Calculated properties

Compound, Case, Functional, Remark, Adsorption energy (negative if bound) [eV]
GeEt4 adsorbed on α-cristobalite SiO2(101) with 4.9 single silanols per nm², "adsorbed without dissociation, 0.61/nm²", RPBE-D3//r2SCAN+rVV10, the same calculation in r2SCAN+rVV10 missed its lab check, -0.60